Simulation summary

* Ba2Ag2HfSe5 in C2/m: r²SCAN+rVV10 shifted to the HSE06 gap computed excess of the optical onset over the energy gap 0.40 eV, E_onset (direct absorption, α = 10/μm) 2.57 eV, absorption coefficient at 589 nm from direct transitions 3.3 per μm, maximum theoretical PV efficiency for a 0.5-micrometer-thick absorber (direct absorption only) 16.6 %
* Sr4Te3S in P2/c: r²SCAN+rVV10 shifted to the HSE06 gap computed excess of the optical onset over the energy gap 0.71 eV, E_onset (direct absorption, α = 10/μm) 3.34 eV, absorption coefficient at 589 nm from direct transitions 0.00 per μm, maximum theoretical PV efficiency for a 0.5-micrometer-thick absorber (direct absorption only) 2.5 %